First-principles data

r2SCAN+rVV10 gives AlTe (space group R-3m) a density of 4.08 g/cm³, an energy above competing phases of 5 meV/atom and a cohesive energy of 3.55 eV/atom. r2SCAN+rVV10 gives MgLi7Te2 (space group R3m) a bulk modulus of 22 GPa. r2SCAN gives Rh3GaO6 (space group Pc) a net moment of 0.0 μB per atom. r2SCAN predicts that Cs5SiAs3 (space group P-62m) has an energy of formation of -0.5 eV per atom. r2SCAN predicts that SnRb2Te4 (space group Pnma) has an energy of formation of -0.7 eV per atom. phonons at Γ and the response to a field (r2SCAN+rVV10) predicts that Mg3ZnSb4 (space group P21) (temperature: 300, bands: hse06, carriers: electrons, doping: 19) has a static permittivity, as AMSET was given it of 20.7 and a polar phonon's effective energy of 19 meV. r2SCAN predicts that BaI2O6 (space group C2/c) has a change of the mean refractive index with pressure of 41.26 10⁻³ per GPa, a largest stress-optic coefficient of 51.54 per TPa, a largest acousto-optic figure of merit for longitudinal sound of 69.77 10⁻¹⁵ s³/kg and a largest Brillouin figure n⁷p²/ρv of 662.7 10⁻⁹ m² s/kg. r2SCAN predicts that the (331) surface of Zn4Se3S (space group P-43m) has a surface energy of 0.6 J/m². r2SCAN with the gap of HSE06, with independent particles gives MnNi2S3 (space group R-3c) a film's extinction coefficient k at 193 nm of 1.35 and a film's refractive index n at 193 nm of 2.37. r2SCAN predicts that InMg2B2 (space group R-3m) has a net moment of 0.0 μB per atom. LDA predicts that PaPtSe (space group P4/nmm) has a net moment of 0.0 μB per atom. r2SCAN predicts that Be3ZnO4 (space group I-42m) has a shear modulus of 115 GPa and a Young's modulus of 289 GPa. HSE06, on the structure from r2SCAN+U predicts that eskolaite (Cr2O3) has an electronic permittivity of 5.26. In the lab, it shows an electronic permittivity of 6.5 (from n squared). r2SCAN predicts that TiHf5Ba6O18 (space group C2/m) has a static permittivity of 61. r2SCAN+rVV10 gives Sn2GeTe3 (space group P3m1) a volume of 30 Å³ per atom. r2SCAN gives Zr4O5N2 (space group I4cm) a net moment of 0.0 μB per atom.